Computed values

a 5-atom Mn cluster on β-Si<sub>3</sub>N<sub>4</sub>(10-10) with 4.5 NH<sub>2</sub> and 4.5 NH per nm² (minimum-energy configuration found, non-reacted with the surface) was studied in rev-vdW-DF2 (remark: the same calculation in r2SCAN+rVV10 missed its lab check), where its island binding energy per atom with respect to well-separated adatoms (> 0 if bound) equals 1.11 eV, its per-atom atomisation energy of the adsorbed cluster into gas-phase atoms, leaving the clean slab equals 1.72 eV and its reaction energy for dissociation into adsorbed fragments of 3 and 2 atoms equals 2.53 eV.

Within RPBE, Pd3 cluster on Ag(111) (minimum-energy configuration found, non-reacted with the surface) (remark: the same calculation in r2SCAN+rVV10 missed its lab check) is found to have an island binding energy per atom with respect to well-separated adatoms (> 0 if bound) of 0.29 eV, an energy to remove one atom from the cluster as an isolated adatom of 0.54 eV and a per-atom atomisation energy of the adsorbed cluster into gas-phase atoms, leaving the clean slab of 2.36 eV.

Within PBEsol, a 2-atom Sb cluster on θ-TaN(0001), with a full layer of NH in the places of the next N (lowest form found, unreacted with the surface) (remark: the same calculation in r2SCAN+rVV10 missed its lab check; an idealized termination) is found to have an island binding energy per atom with respect to well-separated adatoms (> 0 if bound) of 1.00 eV, an energy to remove one atom from the cluster as an isolated adatom of 2.01 eV and a per-atom atomisation energy of the adsorbed cluster into gas-phase atoms, leaving the clean slab of 1.92 eV.

Within PBEsol, In5 cluster adsorbed on clean TaC(100) (minimum-energy configuration found, non-reacted with the surface) (remark: the same calculation in r2SCAN+rVV10 missed its lab check) is found to have an island binding energy per atom with respect to well-separated adatoms (> 0 if bound) of 0.34 eV, an energy to remove one atom from the cluster as an isolated adatom of 0.24 eV, a per-atom atomisation energy of the adsorbed cluster into gas-phase atoms, leaving the clean slab of 2.83 eV and a reaction energy for dissociation into adsorbed fragments of 3 and 2 atoms of 0.33 eV.

Within r2SCAN+rVV10, a 3-atom Fe cluster on monolayer MoTe2 (lowest form found, unreacted with the surface) (remark: this method missed its lab check; an atom lies within the surface; includes the cost of raising sunken adatoms to the surface; rests on an intact structure that is metastable against reacting with the surface) is found to have an island binding energy per atom with respect to well-separated adatoms (> 0 if bound) of -0.86 eV and an energy to remove one atom from the cluster as an isolated adatom of -0.50 eV.

an adsorbed Sn4 cluster on the basal plane of monolayer 1T-PtSe<sub>2</sub> (minimum-energy configuration found, non-reacted with the surface) was studied in r2SCAN+rVV10 (remark: this method missed its lab check), where its island binding energy per atom with respect to well-separated adatoms (> 0 if bound) equals 1.00 eV, its energy to remove one atom from the cluster as an isolated adatom equals 1.39 eV, its per-atom atomisation energy of the adsorbed cluster into gas-phase atoms, leaving the clean slab equals 2.63 eV and its reaction energy for dissociation into adsorbed fragments of 2 and 2 atoms equals 1.87 eV.

Within PBEsol, Re2 cluster on Al(111) (minimum-energy configuration found, non-reacted with the surface) (remark: the same calculation in r2SCAN+rVV10 missed its lab check; rests on an intact structure that is metastable against reacting with the surface) is found to have an island binding energy per atom with respect to well-separated adatoms (> 0 if bound) of 0.90 eV, an energy to remove one atom from the cluster as an isolated adatom of 1.80 eV, a formation energy per atom with respect to bulk metal of 2.80 eV and a per-atom atomisation energy of the adsorbed cluster into gas-phase atoms, leaving the clean slab of 5.99 eV.

Within HSE06+D3(BJ)//r2SCAN+rVV10, Co_2 on a bare (110)-oriented rutile TiO<sub>2</sub> substrate (minimum-energy configuration found, non-reacted with the surface) (remark: the same calculation in r2SCAN+rVV10 missed its lab check; an atom lies within the surface; the lowest form lies wholly beneath the top layer; another search's cluster is lower in this method; the program warned about an electronic state; depends on the slab's thickness) is found to have an island binding energy per atom with respect to well-separated adatoms (> 0 if bound) of 0.02 eV and an energy to remove one atom from the cluster as an isolated adatom of 0.04 eV.

Within r2SCAN+rVV10, a 2-atom Fe cluster on Si(100)-(2×1), with one H on each dimer atom (lowest form found, including any reaction with the surface) (remark: this method missed its lab check; an atom lies within the surface; the lowest form lies wholly beneath the top layer; it reacts with the surface, and a lower structure may well be missing) is found to have an island binding energy per atom with respect to well-separated adatoms (> 0 if bound) of 0.12 eV, a formation energy per atom with respect to bulk metal of 1.55 eV and a per-atom atomisation energy of the adsorbed cluster into gas-phase atoms, leaving the clean slab of 3.33 eV.

Within PBEsol, a 6-atom In cluster on hydroxylated monoclinic HfO2(-111), with 2.3 terminal OH and 2.3 bridging OH per nm² (lowest form found, unreacted with the surface) (remark: the same calculation in r2SCAN+rVV10 missed its lab check) is found to have an island binding energy per atom with respect to well-separated adatoms (> 0 if bound) of 0.53 eV, an energy to remove one atom from the cluster as an isolated adatom of 0.86 eV, a per-atom atomisation energy of the adsorbed cluster into gas-phase atoms, leaving the clean slab of 1.95 eV, a reaction energy for dissociation into adsorbed fragments of 4 and 2 atoms of 1.10 eV and a reaction energy for dissociation into adsorbed fragments of 3 and 3 atoms of 1.34 eV.

Within r2SCAN+rVV10, a 3-atom Re cluster on Ir(111) (lowest form found, unreacted with the surface) (remark: this method missed its lab check) is found to have an island binding energy per atom with respect to well-separated adatoms (> 0 if bound) of 0.78 eV, an energy to remove one atom from the cluster as an isolated adatom of 1.65 eV, a formation energy per atom with respect to bulk metal of 1.63 eV and a per-atom atomisation energy of the adsorbed cluster into gas-phase atoms, leaving the clean slab of 6.33 eV.

Within r2SCAN+rVV10, a 3-atom Nb cluster on bare AlN(10-10) (lowest form found, unreacted with the surface) (remark: this method missed its lab check; the flat form isn't level) is found to have an island binding energy per atom with respect to well-separated adatoms (> 0 if bound) of 1.17 eV, an energy to remove one atom from the cluster as an isolated adatom of 2.29 eV, a formation energy per atom with respect to bulk metal of 1.86 eV and a per-atom atomisation energy of the adsorbed cluster into gas-phase atoms, leaving the clean slab of 4.90 eV.

a cluster of 3 In atoms on the clean W termination of WC(0001) (minimum-energy configuration found, non-reacted with the surface) was studied in r2SCAN+rVV10 (remark: this method missed its lab check), where its island binding energy per atom with respect to well-separated adatoms (> 0 if bound) equals 0.32 eV, its energy to remove one atom from the cluster as an isolated adatom equals 0.58 eV and its per-atom atomisation energy of the adsorbed cluster into gas-phase atoms, leaving the clean slab equals 3.33 eV.

a 5-atom Re cluster on hydroxylated α-Al<sub>2</sub>O<sub>3</sub>(0001), with 15.3 bridging OH per nm² (minimum-energy configuration found, non-reacted with the surface) was studied in rev-vdW-DF2 (remark: the same calculation in r2SCAN+rVV10 missed its lab check; rests on an intact structure that is metastable against reacting with the surface), where its island binding energy per atom with respect to well-separated adatoms (> 0 if bound) equals 3.80 eV, its energy to remove one atom from the cluster as an isolated adatom equals 5.15 eV, its formation energy per atom with respect to bulk metal equals 3.68 eV, its per-atom atomisation energy of the adsorbed cluster into gas-phase atoms, leaving the clean slab equals 4.41 eV and its reaction energy for dissociation into adsorbed fragments of 3 and 2 atoms equals 5.91 eV.

Within PBEsol, a 2-atom Sn cluster on TiN(111), with a full layer of O in the places of the next N (lowest form found, unreacted with the surface) (remark: the same calculation in r2SCAN+rVV10 missed its lab check; an idealized termination) is found to have an island binding energy per atom with respect to well-separated adatoms (> 0 if bound) of -0.36 eV and an energy to remove one atom from the cluster as an isolated adatom of -0.73 eV.

Sn2 cluster adsorbed on clean NiAl(110) (minimum-energy configuration found, non-reacted with the surface) was studied in RPBE (remark: the same calculation in r2SCAN+rVV10 missed its lab check), where its island binding energy per atom with respect to well-separated adatoms (> 0 if bound) equals 0.11 eV, its energy to remove one atom from the cluster as an isolated adatom equals 0.21 eV and its per-atom atomisation energy of the adsorbed cluster into gas-phase atoms, leaving the clean slab equals 3.23 eV.

Within rev-vdW-DF2, the Au_6 cluster on α-cristobalite SiO<sub>2</sub>(101) (2.4 OSiMe3/nm², 2.4 OH/nm²) (minimum-energy configuration found, non-reacted with the surface) (remark: the same calculation in r2SCAN+rVV10 missed its lab check; may include a change of the surface itself; an atom lies within the surface; includes the cost of raising sunken adatoms to the surface) is found to have an island binding energy per atom with respect to well-separated adatoms (> 0 if bound) of 1.71 eV and an energy to remove one atom from the cluster as an isolated adatom of 2.89 eV.

Within RPBE, Ta4 cluster on Rh(111) (minimum-energy configuration found, non-reacted with the surface) (remark: the same calculation in r2SCAN+rVV10 missed its lab check) is found to have an island binding energy per atom with respect to well-separated adatoms (> 0 if bound) of -0.26 eV, an energy to remove one atom from the cluster as an isolated adatom of -0.18 eV, a formation energy per atom with respect to bulk metal of 0.47 eV, a per-atom atomisation energy of the adsorbed cluster into gas-phase atoms, leaving the clean slab of 7.01 eV and a reaction energy for dissociation into adsorbed fragments of 2 and 2 atoms of -0.24 eV.

supported Ti_5 on the bare CoSi<sub>2</sub>(111) surface terminated by the Si-Co-Si trilayer (minimum-energy configuration found, non-reacted with the surface) was studied in r2SCAN+rVV10 (remark: this method missed its lab check; a larger cell may hold a lower, longer shape; the flat form may be barely stable, or a saddle; the flat form isn't level), where its island binding energy per atom with respect to well-separated adatoms (> 0 if bound) equals -1.31 eV, its energy to remove one atom from the cluster as an isolated adatom equals -2.42 eV, its formation energy per atom with respect to bulk metal equals -0.29 eV and its per-atom atomisation energy of the adsorbed cluster into gas-phase atoms, leaving the clean slab equals 5.16 eV.

Within HSE06+D3(BJ)//r2SCAN+rVV10, Bi4 cluster adsorbed on clean InP(110) (minimum-energy configuration found, non-reacted with the surface) (remark: the same calculation in r2SCAN+rVV10 missed its lab check) is found to have an island binding energy per atom with respect to well-separated adatoms (> 0 if bound) of 0.80 eV, a per-atom atomisation energy of the adsorbed cluster into gas-phase atoms, leaving the clean slab of 2.87 eV and a reaction energy for dissociation into adsorbed fragments of 2 and 2 atoms of 1.97 eV.

an adsorbed Pd2 cluster on the basal plane of monolayer 1T-SnS<sub>2</sub> (minimum-energy configuration found, non-reacted with the surface) was studied in r2SCAN+rVV10 (remark: this method missed its lab check; rests on an intact structure that is metastable against reacting with the surface; the flat form isn't level), where its island binding energy per atom with respect to well-separated adatoms (> 0 if bound) equals -0.31 eV, its energy to remove one atom from the cluster as an isolated adatom equals -0.63 eV and its per-atom atomisation energy of the adsorbed cluster into gas-phase atoms, leaving the clean slab equals 3.27 eV.

an adsorbed Al3 cluster on the basal plane of monolayer 1T-HfS<sub>2</sub> (minimum-energy configuration found, non-reacted with the surface) was studied in PBEsol (remark: the same calculation in r2SCAN+rVV10 missed its lab check; the flat form isn't level), where its island binding energy per atom with respect to well-separated adatoms (> 0 if bound) equals -0.03 eV, its energy to remove one atom from the cluster as an isolated adatom equals 0.06 eV, its formation energy per atom with respect to bulk metal equals 0.99 eV and its per-atom atomisation energy of the adsorbed cluster into gas-phase atoms, leaving the clean slab equals 2.82 eV.

Within PBEsol, a 2-atom Bi cluster on bare β-Mo<sub>2</sub>N(001) (minimum-energy configuration found, non-reacted with the surface) (remark: the same calculation in r2SCAN+rVV10 missed its lab check; a much lower form may have been missed) is found to have an island binding energy per atom with respect to well-separated adatoms (> 0 if bound) of -0.68 eV, an energy to remove one atom from the cluster as an isolated adatom of -1.35 eV and a per-atom atomisation energy of the adsorbed cluster into gas-phase atoms, leaving the clean slab of 3.80 eV.

Within RPBE, Mn5 cluster on Cu(100) (minimum-energy configuration found, non-reacted with the surface) (remark: the same calculation in r2SCAN+rVV10 missed its lab check) is found to have an island binding energy per atom with respect to well-separated adatoms (> 0 if bound) of 0.37 eV, an energy to remove one atom from the cluster as an isolated adatom of 0.44 eV, a per-atom atomisation energy of the adsorbed cluster into gas-phase atoms, leaving the clean slab of 2.52 eV and a reaction energy for dissociation into adsorbed fragments of 3 and 2 atoms of 0.69 eV.

a 6-atom Ir cluster on bare monoclinic ZrO2(-111) (lowest form found, unreacted with the surface) was studied in r2SCAN+rVV10 (remark: this method missed its lab check; rests on an intact structure that is metastable against reacting with the surface; the program warned about an electronic state), where its island binding energy per atom with respect to well-separated adatoms (> 0 if bound) equals 2.02 eV, its energy to remove one atom from the cluster as an isolated adatom equals 2.25 eV, its reaction energy for dissociation into adsorbed fragments of 4 and 2 atoms equals 2.65 eV and its reaction energy for dissociation into adsorbed fragments of 3 and 3 atoms equals 2.57 eV.

Within PBEsol, Re_3 cluster on graphene (minimum-energy configuration found, non-reacted with the surface) (remark: the same calculation in r2SCAN+rVV10 missed its lab check) is found to have an island binding energy per atom with respect to well-separated adatoms (> 0 if bound) of 3.26 eV and an energy to remove one atom from the cluster as an isolated adatom of 4.60 eV.

a 3-atom Ru cluster adsorbed on H-passivated Ge(100)-2×1, one H bonded to every dimer atom (most stable structure found, including reactions with the surface) was studied in r2SCAN+rVV10 (remark: this method missed its lab check; it reacts with the surface, and a lower structure may well be missing), where its island binding energy per atom with respect to well-separated adatoms (> 0 if bound) equals 0.64 eV.

Within RPBE, a 3-atom Ta cluster on Pt(111) (lowest form found, unreacted with the surface) (remark: the same calculation in r2SCAN+rVV10 missed its lab check; rests on an intact structure that is metastable against reacting with the surface) is found to have an island binding energy per atom with respect to well-separated adatoms (> 0 if bound) of -0.57 eV, an energy to remove one atom from the cluster as an isolated adatom of -0.76 eV, a formation energy per atom with respect to bulk metal of 0.58 eV and a per-atom atomisation energy of the adsorbed cluster into gas-phase atoms, leaving the clean slab of 6.89 eV.

Sb6 cluster adsorbed on clean RuAl(110) (minimum-energy configuration found, non-reacted with the surface) was studied in PBEsol (remark: the same calculation in r2SCAN+rVV10 missed its lab check), where its island binding energy per atom with respect to well-separated adatoms (> 0 if bound) equals 0.06 eV, its energy to remove one atom from the cluster as an isolated adatom equals 0.10 eV, its per-atom atomisation energy of the adsorbed cluster into gas-phase atoms, leaving the clean slab equals 4.66 eV, its reaction energy for dissociation into adsorbed fragments of 4 and 2 atoms equals 0.09 eV and its reaction energy for dissociation into adsorbed fragments of 3 and 3 atoms equals 0.25 eV.

a 6-atom ruthenium nucleus on the clean monoclinic WO<sub>3</sub>(001) surface (minimum-energy configuration found, non-reacted with the surface) was studied in HSE06+D3(BJ)//r2SCAN+rVV10 (remark: the same calculation in r2SCAN+rVV10 missed its lab check), where its island binding energy per atom with respect to well-separated adatoms (> 0 if bound) equals 0.82 eV, its per-atom atomisation energy of the adsorbed cluster into gas-phase atoms, leaving the clean slab equals 3.72 eV and its reaction energy for dissociation into adsorbed fragments of 4 and 2 atoms equals 2.48 eV.

Fe2 cluster adsorbed on clean GaAs(110) (minimum-energy configuration found, non-reacted with the surface) was studied in PBEsol (remark: the same calculation in r2SCAN+rVV10 missed its lab check; an atom lies within the surface; rests on an intact structure that is metastable against reacting with the surface; a cluster changed between flat and heaped in this method; the flat form isn't level), where its island binding energy per atom with respect to well-separated adatoms (> 0 if bound) equals 0.49 eV, its energy to remove one atom from the cluster as an isolated adatom equals 0.97 eV, its formation energy per atom with respect to bulk metal equals 1.66 eV and its per-atom atomisation energy of the adsorbed cluster into gas-phase atoms, leaving the clean slab equals 3.99 eV.

an adsorbed Ru 2-mer on O-modified W(110) (2×1 adlayer, θ = 1/2, threefold-coordinated sites) (most stable structure found, including reactions with the surface) was studied in RPBE (remark: the same calculation in r2SCAN+rVV10 missed its lab check; may include a change of the surface itself; it reacts with the surface, and a lower structure may well be missing), where its island binding energy per atom with respect to well-separated adatoms (> 0 if bound) equals 0.00 eV and its formation energy per atom with respect to bulk metal equals 1.01 eV.